Simulation summary

r2SCAN+rVV10 run on BiSb3Te6 [R3m], (10-17) face finished: surface energy per unit area = 0.41 J m⁻²
AMSET without the carriers' screening of phonons (r2SCAN's bands fitted to HSE06's, with spin-orbit coupling) run on Na6LaSb3 [Immm] finished: electron mobility at 900 K (AMSET) = 9 cm²/Vs, (S²σ)_max (n-type, T = 900 K, AMSET) = 5.2 μW/(cm K²), AMSET-predicted Seebeck coefficient α at 900 K for 10¹⁹ cm⁻³ electron doping = -340 μV K⁻¹, maximum n-type thermoelectric figure of merit at 900 K for an assumed κL = 0.30, AMSET electron mobility along the second-best axis at 900 K = 9 cm²/Vs, 1/τ_POP (electrons, pure crystal, 900 K) = 421.6 per ps
HSE06+D3 run on InZnKSbAs [Pnma] finished: total magnetic moment per atom = 0.00 μ_B/atom
r2SCAN+U run on Ta4Cu2O11 [C2] finished: density = 8.15 g/cm3, E_hull (compound itself excluded from the hull) = 25 meV per atom